Computed values

At the PBE0 level, Yb2Ti2O7 (space group #227) shows an isotropic shear modulus of 114 GPa, an isotropic Young's modulus of 290 GPa, an isotropic Poisson's ratio of 0.271, an elastic constant C11 of 382 GPa, an elastic constant C12 of 126 GPa and an elastic constant C13 of 126 GPa.

According to HSE06, corrected for spin-orbit coupling, tetragonal PbTiO3 (space group P4mm) has a formation energy of -2.31 eV/atom. Measurements on PbTiO3 (P4mm) find a formation enthalpy of -1198.7 kJ/mol, or -2.4847 eV/atom (macedonite, 298.15 K).